Computed values

compound & space group & method & computed smallest direct gap [eV] & median optical excitation energy [eV] \\
\hline
InSbSeTe2 & R3m & M05 & 1.403 & 3.608 \\